Calculated properties

SrCa2PuO6 [R3] was studied in r2SCAN, where its electron mass (along c) equals 48 m_e.
Within r2SCAN, Pb(SeO3)2 [P21/c] is found to have a mean Bader basin volume (Pb) of 14.0 Å³, a mean Bader basin volume (Se) of 16.6 Å³ and a mean Bader basin volume (O) of 16.3 Å³.
Within r2SCAN+rVV10 shifted to the HSE06 gap, PdSeBr2 [P-1] is found to have a theoretical onset above band gap of 0.18 eV, an onset of direct absorption at 10 per μm of 2.19 eV, a direct absorption at 589 nm of 5.2 per μm and an efficiency of an ideal solar cell 0.5 μm thick by direct absorption of 21.0 %.
Cu4Te5Se [Pmmn] was studied in HSE06, where its theoretical band gap equals 0.0 eV.
Ge3(PO4)F3 [R3] was studied in r2SCAN, where its nearest neighbours (P–O) equals 1.54 Å and its nearest neighbours (Ge–F) equals 1.88 Å.
Nb4AuInC2 [P-6m2] was studied in r2SCAN, where its resistivity times mean free path along worst axis equals 40.2 ×10⁻¹⁶ Ω m².
Yb2RhOsO6 [C2/m] was studied in HSE06, where its theoretical band gap equals 0.5 eV.
Within r2SCAN+rVV10, K3BiP2S8 [P212121] is found to have a mean Bader basin volume (K) of 21.5 Å³, a mean Bader basin volume (Bi) of 22.3 Å³, a mean Bader basin volume (P) of 9.7 Å³ and a mean Bader basin volume (S) of 31.8 Å³.
C14H16N4O3 [P-1] was studied in r2SCAN+rVV10, where its electrons per atom (filled shells, C 2p) equals 2.6, its band centre from the valence band top (filled shells, C 2p) equals -5.24 eV, its electrons per atom (filled shells, H 1s) equals 0.7, its band centre from the valence band top (filled shells, H 1s) equals -5.33 eV, its electrons per atom (filled shells, O 2p) equals 4.7 and its band centre from the valence band top (filled shells, O 2p) equals -3.70 eV.
Within r2SCAN+rVV10, Tl2SeOF4 [Cmcm] is found to have an electrons per atom (filled shells, Tl 6s) of 1.9, a band centre from the valence band top (filled shells, Tl 6s) of -2.10 eV, an electrons per atom (filled shells, Tl 6p) of 0.5, a band centre from the valence band top (filled shells, Tl 6p) of -3.50 eV, an electrons per atom (filled shells, Se 4p) of 2.0 and a band centre from the valence band top (filled shells, Se 4p) of -5.40 eV.
Within r2SCAN, LaRhZn4 [F-43m] is found to have an electrons per atom (filled shells, Zn 3d) of 9.9 and a band centre from the valence band top (filled shells, Zn 3d) of -7.91 eV.
Within r2SCAN, Y4Ir3Cu [P4/mmm] is found to have a states at the Fermi level of 0.52 per eV per atom.